Computed values

monoclinic hafnium dioxide, osmium on the hafnium site (Os_Hf), M_tot = 3 μ_B at q = +1, M_tot = 2 μ_B at q = 0 by r2SCAN + one-dimensional multiphonon theory with HSE06 coupling (remark: the host also self-traps holes; other routes probably dominate; such values missed their lab check badly, and real capture can be far faster) -> hole capture cross section by direct multiphonon emission at 300 K for the defect in charge state 0 2.7e-23 cm²